| compound | symmetry | system | method | remark | result | experiment |
|---|---|---|---|---|---|---|
| Ca<sub>2</sub>Au<sub>2</sub>PSb | P3m1 | (11-20) slab, 8.9 Å thick | DFT (PBEsol) | - | calculated band gap 0.7 eV | - |
| Y<sub>2</sub>Pd<sub>3</sub>AuZn<sub>10</sub> | Cm | - | DFT (PBEsol) | - | volume 17 Å³/atom | - |
| CaIn<sub>2</sub>Ga<sub>2</sub> | I4/mmm | (100) slab, 9.1 Å thick | HISS | - | work function 4.1 eV | - |
| SrAg<sub>2</sub>Te<sub>2</sub> | I4/mmm | (100) slab, 4.2 Å thick | DFT (r2SCAN) | - | electron affinity 3.3 eV | - |
| AlSbSe<sub>4</sub> | C2/m | neutral V<sub>Al</sub>, 36-atom cell, μ<sub>i</sub> = μ<sub>i</sub>(pure element) | r²SCAN+D3(BJ) | - | formation energy 3.5 eV | - |
| Ba<sub>4</sub>Ag<sub>2</sub>O | P2<sub>1</sub>/m | - | DFT (PBEsol) | without LO-TO splitting | highest zone-center phonon 292 cm-1 | - |
| BaCaTa2O6 | P4/mmm | neutral O vacancy (6-fold site), 30-atom cell, from the pure elements | r²SCAN+rVV10 | doubtful: a label or description may not fit the structure that was computed | formation energy 6.9 eV | - |
| Hf<sub>2</sub>ZrSeTe<sub>5</sub> | P3m1 | Y<sub>Hf</sub> (next to 3 Se and 3 Te), 12.5% Y doping | r²SCAN+D3(BJ) | - | density of states within about 0.4 eV of the Fermi level 0.193 states/eV per atom | - |
| andalusite (Al<sub>2</sub>SiO<sub>5</sub>) | - | Ag<sub>Al</sub> (6-fold site), 1 in every 8 substituted | hybrid DFT (HSE06) | - | calculated widest gap near the Fermi level 3.256 eV; calculated gap between filled and empty levels 2.398 eV | undoped Al2SiO5 (andalusite, Pnnm): band gap = 9.2 eV (300 K, normal-incidence specular reflectance) |
| YbVO<sub>3</sub> | Pnma | (001) slab, 7.8 Å thick | DFT (r2SCAN) | 4f moments left out | density of states within about 0.2 eV of the Fermi level 0.180 states/eV per atom; spin polarisation near the Fermi level 100 %; largest spin moment on one atom 1.284 μB | - |
| Nb<sub>4</sub>VSn<sub>2</sub> | R-3m | - | DFT (r2SCAN) | - | volume 19 Å³/atom | - |
| Ga<sub>5</sub>Al<sub>3</sub>P<sub>3</sub>As<sub>5</sub> | P3m1 | Si<sub>Ga</sub> (site 1 of 5), 1 in every 15 substituted | DFT (PBEsol) | doubtful | net spin moment of the cell 0.368 μB; largest spin moment on one atom 0.045 μB | - |